| Compound | Space group | Method | Remark | Result |
|---|---|---|---|---|
| intermetallic La3ZnAl2 | P-3m1, trigonal | r2SCAN | - | formation enthalpy -0.36 eV atom⁻¹ |
| Tl6At5Br | C2/m, monoclinic | r2SCAN+rVV10 | - | formation enthalpy -0.62 eV atom⁻¹ |
| AgSc(CO3)2 | C2/c, monoclinic | r2SCAN | - | theoretical lowest direct bandgap 3.60 eV |
| ZnFe(O2)F5 | Imma | r2SCAN+U | - | mean atoms-in-molecules (AIM) basin volume for Zn 9.7 Å^3; mean atoms-in-molecules (AIM) basin volume for Fe 7.3 Å^3; mean atoms-in-molecules (AIM) basin volume for O 12.9 Å^3; mean atoms-in-molecules (AIM) basin volume for F 14.5 Å^3 |
| Nb4AuC2S | P-6m2, hexagonal | r2SCAN | metallic, and in good metals electrons carry most of the heat | carrier thermal conductivity at 300 K according to the Wiedemann–Franz law 16 W m-1 K-1; B/G 2.09; speed of longitudinal sound waves 6.08 km/s; transverse speed of sound 3.29 km/s; average elastic wave velocity vm 3.67 km/s; TD 449 K; κL,min 1.2 W m-1 K-1 |
| SrCa7Mn5Ti3O22 | P1, triclinic | r2SCAN+U shifted to the HSE06 gap | - | theoretical absorption onset energy minus bandgap 0.32 eV; absorption threshold for vertical transitions at α = 10 μm⁻¹ 2.77 eV; 589 nm absorption coefficient due to k-conserving transitions 4.3 per μm; theoretical maximum power conversion efficiency of a 0.5 μm thick solar cell from direct absorption 20.8 % |
| Zr2NiN | Cmcm | r2SCAN | - | DOS at the Fermi level 0.67 per eV per atom |
| radium scandium iridium oxide Ra2ScIrO6 | Fm-3m, cubic | r2SCAN | - | 400–700 nm absorption cross section per volume of a sphere in water in the small-particle limit 11 μm²/μm³; 700–1350 nm absorption cross section per volume of a sphere in water in the small-particle limit 1.1 μm²/μm³ |